First-principles data

compound	space group	case	theory	remark	result
TiTaGe	No. 139	-	DFT-r2SCAN	-	density 9.775 g/cc; average distance from each atom to its closest neighbor 2.638 Å; unit cell dimension a 3.799 Å; c lattice constant 14.19 Å; Ti-site bond length averaged over the 5 nearest neighbours 2.699 Å
ordered LiAuSe0.5S0.5	No. 12	(010) biaxial strain, ε∥ = +1%, ε⊥ = 0	mBJ	-	calculated minimum direct band gap 2.339 eV
YSO	P1	Cm order with 64% unlike pairs	DFT-PBEsol	-	density 4.296 g/cc; average distance from each atom to its closest neighbor 2.058 Å
Hf3In5	No. 47	-	DFT (LDA)	doubtful: it includes the strain energy of another functional's geometry	E_f -0.20 eV atom⁻¹
face-centered cubic Rh	-	-	TM	-	DOS near EF (about ±0.2 eV) 1.317 states/eV per atom; mean Fermi speed 6.058 10⁵ m/s
PdAu	No. 227	-	DFT-PBEsol	-	atomic volume 15.7 Å^3/atom
MgSr	Pm-3m	-	DFT-r2SCAN	-	calculated bandgap 0.00 eV
Cr2Hf2C3	R3m	-	PET-OMat-S (machine-learned potential)	-	C44 58.46 GPa; isotropic Poisson ratio (VRH) 0.330; longitudinal sound velocity vl (polycrystalline) 5.425 km s⁻¹; S-wave velocity of the polycrystalline material 2.731 km s⁻¹; θD from the mean sound velocity 403.0 K
C10H4Br4N2	No. 9	6 GPa	r2SCAN+D3(BJ)-ATM	-	effective mass of electrons 2.08 m0
TaSe2	No. 166	constrained to the TaS2 lattice	DFT (LDA)	-	DOS near EF (about ±0.2 eV) 0.494 states/eV per atom
Ti2Fe2Rh2SiAl	P-4m2	-	PBEsol+SOC	-	DOS near EF (about ±0.2 eV) 0.568 states/eV per atom; maximum spin magnetic moment on a single atom 0.492 Bohr magnetons; maximum on-site orbital magnetic moment (absolute value) 0.001 Bohr magnetons
Mg2Zn5S4Se3	No. 160	-	DFT-HSE06	-	E_f -1.05 eV atom⁻¹
W3GaC2	No. 194	4 GPa	AM05	-	atomic volume 12.0 Å^3/atom
Au2ZnGa3	No. 132	-	OFR2	-	calculated bandgap 0.00 eV
Zr5Ni4Al	No. 83	-	MACE-MPA-0 (machine-learned potential)	-	softest optical mode frequency at q = 0 (negative if unstable) 71.73 cm⁻¹
Co2NiAl	No. 225	under uniaxial strain of -1.6% in the [111] direction	PBEsol+SOC	-	DOS near EF (about ±0.2 eV) 1.009 states/eV per atom; maximum spin magnetic moment on a single atom 0.959 Bohr magnetons; maximum on-site orbital magnetic moment (absolute value) 0.055 Bohr magnetons
Cu2ZnTiSe4	I-42m	-	DFT-r2SCAN	-	direction-averaged hole mass mh (harmonic mean) 1.565 m0
FePdS2	No. 187	-	MACE-MPA-0 (machine-learned potential)	without LO-TO splitting	maximum zone-center phonon frequency (no LO-TO splitting) 381 cm⁻¹
LuNbSe4	No. 15	+1% equibiaxial strain in (001)	DFT-r2SCAN	-	atomic volume 24.5 Å^3/atom
BaFeNiP2O8	R3	-	CHGNet 0.3.0 (machine-learned potential)	-	atomic volume 12.8 Å^3/atom
WMo2S2Se2Te2	No. 156	-	r2SCAN+rVV10	-	unit cell dimension a 3.325 Å; c lattice constant 41.13 Å; density 7.195 g/cc; average distance from each atom to its closest neighbor 2.545 Å
Sc4C3P	R-3m	-	DFT-PBEsol	-	calculated bandgap 0.00 eV
tetragonal ZnV2O4	-	+1% equibiaxial strain in (100)	PBEsol+DMFT	-	calculated bandgap 0.00 eV
Ni3Cu5	No. 99	under uniaxial strain of +2% in the [110] direction	v2-sregTM	-	calculated bandgap 0.00 eV
CaCdO2	P4/mmm	-	DFT-r2SCAN	-	B0 131 GPa
Mg2CoSn	P63/mmc	+0.5% biaxial strain in the (0001) plane	DFT-PBEsol	-	atomic volume 18.0 Å^3/atom
Pb4Sn3S7	No. 160	-	DFT-HSE06	-	calculated minimum direct band gap 0.312 eV
CsAcTe2	No. 194	-	DFT-PBEsol	-	effective mass of electrons 0.48 m0
BiAlF6	No. 148	-	DFT-HSE06	-	E_onset (α = 10 μm⁻¹) 7.318 eV; reflectance at 589 nm 4.676 %; n(589 nm) 1.552; extinction coefficient k at 589 nm 0.000; n(193 nm) 1.842; extinction coefficient k at 193 nm 0.000
TaRhCoPt	No. 47	under uniaxial strain of +1% in the [001] direction, other dimensions fixed	SevenNet-0 (machine-learned potential)	-	E(ε) − E(0) 1.524 meV/atom; applied uniaxial stress (σ > 0 for tension) 3.360 GPa
HP1-SiS2	-	under uniaxial strain of -2.4% in the [001] direction	HSE06+D3	-	effective mass of electrons 0.64 m0
AsGaCl6	No. 148	-	DFT-HSE06	-	density 3.244 g/cc; average distance from each atom to its closest neighbor 2.399 Å; unit cell dimension a 6.172 Å; c lattice constant 16.64 Å; As-site bond length averaged over the 6 nearest neighbours 2.503 Å